Q: What does PET-OMat-S (machine-learned potential) give for Ti2Fe2RhPtAl2 in P-4m2?
A: The formation energy from the elements is -0.76 eV/atom.

Task: estimate the MACE-MPA-0 (machine-learned potential) result for Ba3GeSe4 in P4/mmm.
Answer: formation energy from the elements -1.48 eV/atom

Task: estimate the PET-OMat-S+D3(BJ) (machine-learned potential) result for Cs4Au2PBi in Amm2.
Answer: formation energy from the elements -0.42 eV/atom

Q: What does HSE give for TaCrPt6 in P-6m2?
A: The formation energy from the elements is -0.60 eV/atom.

Q: What does PET-OMat-S (machine-learned potential) give for Ru2HfVN4 in R3m?
A: The formation energy from the elements is -0.44 eV/atom.

Task: estimate the GGA-PBEsol result for MnRu2Al3 in P4/mmm.
Answer: formation energy from the elements -0.51 eV/atom

Task: estimate the vdW-DF3-opt1 result for Pd2S3 in R-3m.
Answer: formation energy from the elements -0.31 eV/atom

Q: What does PET-MAD-S 1.6 (machine-learned potential) give for ScTi5N6 in C2/m?
A: The formation energy from the elements is -2.03 eV/atom.

Q: What does r²SCAN give for Li3VO4 in I-42m?
A: The formation energy from the elements is -2.59 eV/atom.

Q: What does GGA-PBEsol give for CaLaSeS in P4mm?
A: The formation energy from the elements is -2.09 eV/atom.

Task: estimate the r²SCAN result for GeSi8C in R3m.
Answer: formation energy from the elements 0.20 eV/atom

Q: What does PET-MAD-S 1.6 (machine-learned potential) give for HfW4Si3C8 in P3m1?
A: The formation energy from the elements is 0.23 eV/atom.